Simulation summary

r2SCAN+D3(BJ) gives a 2D sheet of BiSbTe3 in No. 160 (1 layer thick) (remark: doubtful: it includes the strain energy of another functional's geometry) a ΔHf of -0.13 eV per atom. GGA-PBEsol predicts that a Va_Sc (q = 0) center in ordered Sc0.5Al0.5N in No. 115 (32-atom host supercell, chemical potentials taken from the elemental phases) (remark: doubtful: it includes the strain energy of another functional's geometry) has a formation energy of 9.09 eV. SevenNet-0 (machine-learned potential) predicts that a (110)-oriented surface of BeCoFeSi in No. 216 (9.4 Å slab) has a surface energy σ of 1.91 J m⁻². GGA-PBE predicts that a (001)-oriented surface of α-cristobalite O2Si (7.0 Å slab) has an EA of 4.55 eV. As measured, O2Si (amorphous) has an electron affinity of 0.9 eV (300 K, approximate). HSE06 predicts that a Cu_Zn center (site 1 of 5) in MgO6Zn5 in No. 8 (1 of 15 replaced) has a calculated widest band gap in the vicinity of the Fermi level of 2.741 eV, a calculated HOMO-LUMO gap of 2.741 eV, a total magnetic moment per cell of 1 Bohr magnetons and a largest atomic spin magnetic moment of 0.769 Bohr magnetons. PET-OMat-S (machine-learned potential) predicts that In7AlN8 in P-42m has a C44 of 84.95 GPa, a Poisson's ratio (Hill) of 0.293 and a HV (empirical estimate) of 9.190 GPa. PBEsol+D3(BJ) predicts that a Se_Sb (q = 0) center in rhombohedral Sb2Se3 (35-atom cell, Se-rich growth conditions) (remark: doubtful: it includes the strain energy of another functional's geometry) has a formation energy of 1.00 eV. CHGNet 0.3.0 (machine-learned potential) gives a (010)-oriented surface of ordered In0.75Ga0.25P in No. 8 (6.1 Å slab) a surface energy σ of 0.22 J m⁻². optB88-vdW gives a (11-20)-oriented surface of CuNi in No. 187 (6.2 Å slab) (remark: doubtful) an electron spin polarization in an energy window around EF of -49.89 % and a largest atomic spin magnetic moment of 0.479 Bohr magnetons. PBE+D3(BJ) predicts that LiN3Si2 in No. 36 (remark: doubtful: it includes the strain energy of another functional's geometry) has a ΔHf of -1.30 eV per atom. r²SCAN gives the (100) surface of WMo5 in P2/m (8.1 Å film) a calculated energy gap of 0.00 eV. GGA-PBE gives Al2NiRu in No. 123 a density of states within about 0.2 eV of the Fermi energy of 0.345 states/eV per atom and a mean Fermi speed of 5.362 10⁵ m/s. PBE+D3(BJ) gives a Zn_Li center (9-fold site) in hexagonal Li3P (1-in-54 doping, with +2% equibiaxial strain parallel to (0001)) (remark: doubtful: it includes the strain energy of another functional's geometry) a substitution energy E_sub of 1.10 eV. PET-OMat-S (machine-learned potential) predicts that a (100)-oriented surface of AsBaY in No. 139 (8.9 Å slab) has a surface energy σ of -0.05 J m⁻². BLYP predicts that BiFeO6PbTi in No. 44 has a mean atomic volume of 14.9 Å^3/atom. r²SCAN gives a Va_Te (q = 0) center (next to 3 W) in ordered W0.5Mo0.5Te2 in No. 187 (24-atom host supercell, chemical potentials taken from the elemental phases) (remark: doubtful: it includes the strain energy of another functional's geometry) a formation energy of 3.16 eV. GGA-PBEsol gives AsTi in No. 194 a ΔHf of -0.99 eV per atom. r²SCAN predicts that a Va_Ni (q = 0) center in Co2FeNi in No. 156 (36-atom host supercell, chemical potentials taken from the elemental phases) has a formation energy of 1.97 eV. r2SCAN+SOC gives a (100)-oriented surface of Ge2Si4W3 in No. 12 (17.9 Å slab) (remark: doubtful: it includes the strain energy of another functional's geometry) a surface energy σ of 2.46 J m⁻². r²SCAN predicts that TiGeSi2O8 in C2 has a calculated energy gap of 4.96 eV. GGA-PBE predicts that a (10-10)-oriented surface of wurtzite CGe in No. 186 (slab thickness 11.3 Å, H-passivated) has a valence band maximum below the vacuum level of 4.38 eV. LDA gives a Va_Si (q = 0) center in Ni3RuSi8 in No. 221 (24-atom host supercell, chemical potentials taken from the elemental phases) (remark: doubtful: it includes the strain energy of another functional's geometry) a formation energy of 2.20 eV. PBE+D3(BJ) gives a Va_Ga (q = 0) center in ordered In0.5Ga0.5S in No. 187 (calculated in a cell of 32 atoms) (remark: doubtful: the moment doesn't fit the electron count, so bands are partly filled on this k-mesh) a calculated widest band gap in the vicinity of the Fermi level of 0.471 eV and a calculated HOMO-LUMO gap of 0.000 eV. GGA-PBE gives a (11-20)-oriented surface of ordered Rb3P0.5As0.5 in No. 187 (9.2 Å slab) a surface energy σ of 0.19 J m⁻². GGA-PBE predicts that ordered Al0.6Ga0.4As0.6Sb0.4 in No. 160 has an excess enthalpy over a mechanical mixture of R3m Ga5As3Sb2 and R3m Al5As3Sb2 of 3.040 meV/atom. LAK predicts that C5Ta3W3 in No. 8 (remark: doubtful: it includes the strain energy of another functional's geometry) has a ΔHf of -0.23 eV per atom. PBE+D3(BJ) gives a 2D sheet of tetragonal BiIO (1 layer thick) a ΔHf of -1.13 eV per atom. GFN1-xTB (tight binding) gives ordered GaP0.75As0.125Sb0.125 in No. 8 a compression modulus of 65 GPa. r²SCAN predicts that a (10-10)-oriented surface of BiKS2 in No. 166 (4.8 Å slab) has a mean distance to the closest neighbouring atom of 2.667 Å, a film thickness measured between the outermost atomic centers of 4.441 Å and a minimum nearest-neighbour distance of 2.436 Å. LDA predicts that the (0001) surface of Au2Cu in P-3m1 (6.6 Å film) (remark: doubtful: it includes the strain energy of another functional's geometry) has a surface energy σ of 0.95 J m⁻². GGA-PBEsol gives beta-AlGaO3 a ΔHf of -2.55 eV per atom. r²SCAN gives a Bi_Hg center in Br4Cu2Hg in No. 121 (1 of 5 replaced) a lattice parameter along the a axis of 5.651 Å, a unit-cell edge length c of 12.37 Å, an average distance from the dopant site to its 4 nearest neighbors of 2.805 Å and a per-atom volume change ΔV/V0 of 2.394 %.